With HSE12s, we obtain for Al$_{2}$MoTi$_{5}$C$_{4}$ (P3m1) an average volume per atom of 12.3 Å^3/atom.

Calculations on Ga2AsN (P-4m2) with PET-OMat-S (machine-learned potential) yield a formation energy referenced to the F$\bar{4}$3m phases of GaAs and GaN of 300.8 meV/atom.

With RPA@r2SCAN, we obtain for Al$_{4}$GaP$_{2}$N$_{3}$ (C2) a heat of formation of -0.96 eV per atom.

Calculations on CoMnF$_{6}$ (R$\bar{3}$) with r2SCAN (remark: not the ground state; without LO-TO splitting) yield a highest Γ-point phonon frequency of 580 cm-1.

With optB86b-vdW, we obtain for V2Au (C2/m) a density of electronic states g(E) within roughly 0.2 eV on either side of the Fermi level of 1.011 states/eV per atom.

Calculations on Al$_{7}$P$_{3}$As$_{4}$ (R3m) (lattice fixed to that of Ga$_{7}$P$_{3}$As$_{4}$) with HISS yield a calculated E$_{g}$ of 2.22 eV.

With HSEsol, we obtain for Ir$_{2}$Si (I4/mmm) (lattice fixed to that of Pt$_{2}$Si) (remark: without LO-TO splitting) a highest Γ-point phonon frequency of 360 cm-1.

Calculations on Ag$_{5}$Ti (P4/mmm) with PBEsol yield an intrinsic resistivity at 300 K of 18.5 micro-ohm cm.